HSE06 predicts that Sc4PtAg2Ga (R-3m, No. 166) has a theoretical VBM–CBM gap of 0.0 eV.
PBEsol predicts that ZrIr2Au (P4/mmm, No. 123) (+2% [001] uniaxial strain) has a density of states within about 0.2 eV of the Fermi energy of 0.769 states/eV per atom, an avg. Fermi velocity vF of 3.344 10⁵ m/s, a total energy per atom referenced to zero strain of 4.537 meV per atom and a longitudinal stress in uniaxial tension (+) or compression (−) of 4.609 GPa.
r²SCAN predicts that AuAsSe4 (C2/c, No. 15) has a theoretical Eg^dir of 0.835 eV.
PBEsol predicts that Pt2Al (I4/mmm) has a bulk modulus B of 229 GPa.